Calculated properties

At the DFT-PBEsol level, CoCuMn₂Sb₂ (#160) shows a magnetic moment per atom of 1.33 μB/atom.
According to DFT (LDA), CaCo₂Mn₂Zr (#44) (-1% biaxial strain parallel to (001)) has a magnetic moment per atom of 0.58 μB/atom.
At the DFT-PBE level, Ge₇Pd₁₆V₆ (#121) shows a magnetic moment per atom of 0.00 μB/atom.
According to DFT-PBEsol, Co₃PtS₂Si (#166) (5 GPa) has a magnetic moment per atom of 0.31 μB/atom.
According to LAK, BiFe₂O₆Sc (#146) has a magnetic moment per atom of 0.60 μB/atom.
At the DFT-PBE level, S₄Se₄Sn₃V (#164) shows a magnetic moment per atom of 0.09 μB/atom.
In experiments on Ni3Pt (Pm-3m), the saturation moment per atom is 0.415 μB (Cu3Au type, 0 K, ordered state). According to DFT-PBEsol, Cu3Au-type Ni₃Pt has a magnetic moment per atom of 0.59 μB/atom.
According to DFT-PBEsol, La2TiGaO6 (P4/mmm) has a magnetic moment per atom of 0.07 μB/atom.